Task: estimate the AM05 result for a sheet of Ga2SeS.
Answer: wavenumber of the lowest-lying optical phonon at the Brillouin zone centre (negative if imaginary) 58.97 1/cm

Task: estimate the DFT-PBEsol result for In2Ga3AlN6 in #156.
Answer: wavenumber of the lowest-lying optical phonon at the Brillouin zone centre (negative if imaginary) 53.75 1/cm

Task: estimate the DFT (LDA) result for NbMo in #65.
Answer: wavenumber of the lowest-lying optical phonon at the Brillouin zone centre (negative if imaginary) 197.9 1/cm

Q: What does PET-OMAD-S (machine-learned potential) give for AlB2 in #191?
A: The wavenumber of the lowest-lying optical phonon at the Brillouin zone centre (negative if imaginary) is 295.4 1/cm.

Q: What does PET-OMat-S (machine-learned potential) give for In2NTe in #166?
A: The wavenumber of the lowest-lying optical phonon at the Brillouin zone centre (negative if imaginary) is 54.68 1/cm.

Q: What does DFT-PBEsol give for CsCl-type NiAl (-0.8% (110) biaxial strain)?
A: The wavenumber of the lowest-lying optical phonon at the Brillouin zone centre (negative if imaginary) is 300.1 1/cm.

Task: estimate the DFT-PBE result for ordered In0.5GaAl0.5O3 in #8.
Answer: wavenumber of the lowest-lying optical phonon at the Brillouin zone centre (negative if imaginary) 69.19 1/cm

Q: What does MACE-MPA-0 (machine-learned potential) give for YSc4AlN6 in #99?
A: The wavenumber of the lowest-lying optical phonon at the Brillouin zone centre (negative if imaginary) is -260.8 1/cm.

Task: estimate the PET-MAD-S 1.6 (machine-learned potential) result for β-Ti3Au (-0.8% (001) biaxial strain).
Answer: wavenumber of the lowest-lying optical phonon at the Brillouin zone centre (negative if imaginary) 98.79 1/cm

Task: estimate the PET-OMat-S (machine-learned potential) result for ordered Ge0.25Si0.75 in #156.
Answer: wavenumber of the lowest-lying optical phonon at the Brillouin zone centre (negative if imaginary) 92.20 1/cm

Q: What does MACE-MPA-0 (machine-learned potential) give for CsLaO2 in #99 (remark: doubtful: it relaxed to a cell whose proportions differ from the given one's by over 8%)?
A: The wavenumber of the lowest-lying optical phonon at the Brillouin zone centre (negative if imaginary) is 84.61 1/cm.

Task: estimate the DFT-PBEsol result for sphalerite-type CdTe (+3% (111) biaxial strain).
Answer: wavenumber of the lowest-lying optical phonon at the Brillouin zone centre (negative if imaginary) 130.8 1/cm